| Formula | Symmetry | Case | Method | Remark | Result |
|---|---|---|---|---|---|
| Hf3TiS5Se3 | Cm | Br substituting for Se (next to 2 Hf and 1 Ti), 1 in 9 | rVV10 | doubtful: it relaxed to a cell whose proportions differ from the given one's by over 8% | substitution energy -0.80 eV |
| Al₂Fe₃ | Fdd2 | - | MACE-MPA-0 (machine-learned potential) | - | formation energy -0.19 eV/atom |
| CoNi | P3̄m1 | Ni_Co⁰, nickel-rich, 36 atoms/cell | SevenNet-0 (machine-learned potential) | - | formation energy 0.13 eV |
| TaRuP | Pnma | Fe substituting for Ru, 1 in 8 | HSE06 | - | density of states within about 0.4 eV of the Fermi level 0.197 states/eV per atom |
| NbSnS2Se2 | P-3m1 | - | HSE12s | - | density of states within about 0.4 eV of the Fermi level 0.257 states/eV per atom |
| Ag2AlTe3 | Cc | (010) surface, 19.9 Å film | r²SCAN+SOC | - | work function 5.51 eV |
| Ge3O4 | - | (010) film, about 12 Å thick, with Se for the outermost O | HSE06 | doubtful | work function 4.95 eV |
| Se₄VZr | P2/m | As_Se (next to 1 V and 2 Zr), 6.25% As-doped | rVV10 | - | density of states within about 0.4 eV of the Fermi level 0.541 states/eV per atom; spin polarisation near the Fermi level 53.43 %; net spin moment of the cell 3.595 μB; largest spin moment on one atom 1.304 μB |
| CCr₃Ga | Cmcm | (110) face, film thickness 10.9 Å | BEEF-vdW | doubtful | density of states within about 0.2 eV of the Fermi level 0.873 states/eV per atom; spin polarisation near the Fermi level 9.17 %; largest spin moment on one atom 2.342 μB |
| YbF₃ (ytterbium(III) fluoride) | - | (010) surface slab, approximately 10 Å thick | HSE06 | 4f levels left out | calculated smallest direct gap 9.132 eV |
| ordered MoSe₁.₅Te₀.₅ | P3m1 | Mo_Se⁰ (site 2 of 3), 24-atom supercell | r²SCAN+rVV10 | - | mean outward shift of the defect site's first shell of neighbours -0.114 Å; largest shift of a host atom 0.117 Å |
| Cu₄Ti | I4/m | (100) face, film thickness 8.7 Å | LDA | doubtful: it includes the strain energy of another functional's geometry | surface energy 2.50 J/m2 |